DFT results

Crystal & Symmetry & System & Method & Distance from Hf to its farthest first-shell neighbor [Å] & (100) out-of-plane strain [%] \\
\hline
HfO2 & Pca21 & biaxial ε∥ = +2%, (100) plane & r²SCAN & 2.263 & -1.306 \\